| Formula | Symmetry | System | observed | Functional | Result |
|---|---|---|---|---|---|
| PbMg2H6 | P4/mmm | - | - | r²SCAN | lowest zone-center optical phonon frequency (negative if imaginary) -167.1 cm^-1 |
| TiMo2CN2 | Cm | - | - | GGA-PBEsol | lowest zone-center optical phonon frequency (negative if imaginary) 259.1 cm^-1; λe-ph 0.129; electron mean free path at room temperature 16.11 nm |
| Ba4Sn3O10 | I4/mmm | - | - | MACE-MPA-0 (machine-learned potential) | lowest zone-center optical phonon frequency (negative if imaginary) 54.81 cm^-1 |
| Nb10SnPb | C2/m | under uniaxial strain of -2.25% in the [100] direction, other dimensions fixed | - | r²SCAN | lowest zone-center optical phonon frequency (negative if imaginary) 61.97 cm^-1 |
| Nb3Zn2 | I4/mmm | - | - | GGA-PBEsol | lowest zone-center optical phonon frequency (negative if imaginary) 83.43 cm^-1 |
| zinc-blende boron phosphide | - | uniaxial [110] strain of +2% | unstrained BP (F-43m): refractive index = 3.25 (at 589 nm); unstrained BP (zinc-blende, F-43m): electronic permittivity = 8.2 | GGA-PBEsol | lowest zone-center optical phonon frequency (negative if imaginary) 785.5 cm^-1; ε∞ (isotropic average) 9.359; polarization-averaged long-wavelength refractive index 3.059 |
| ordered Ta0.75Nb0.25N | Pmm2 | - | - | GGA-PBEsol | lowest zone-center optical phonon frequency (negative if imaginary) 157.7 cm^-1 |
| ScRhAu2 | P4/mmm | - | - | HISS | lowest zone-center optical phonon frequency (negative if imaginary) 96.61 cm^-1 |
| Sc2N | P63mc | - | - | HSE12 | lowest zone-center optical phonon frequency (negative if imaginary) 65.89 cm^-1 |
| SrZn2In | F-43m | - | - | HSE | lowest zone-center optical phonon frequency (negative if imaginary) 73.04 cm^-1 |
| MgCu2SiS4 | I-42m | (001)-plane biaxial strain: +2.25% | - | r²SCAN | lowest zone-center optical phonon frequency (negative if imaginary) 86.18 cm^-1; ε∞ (isotropic average) 6.057; polarization-averaged long-wavelength refractive index 2.461; double refraction (ne − no) 0.042 |
| B5P2AsSb2 | R3m | - | - | PET-MAD-S 1.6 (machine-learned potential) | lowest zone-center optical phonon frequency (negative if imaginary) 74.17 cm^-1; average lattice thermal conductivity at room temperature 148.5 W/mK; basal-plane (⊥ c) lattice thermal conductivity at room temperature 194.7 W/mK; average lattice thermal conductivity of the isotopically pure crystal at room temperature 169.6 W/mK |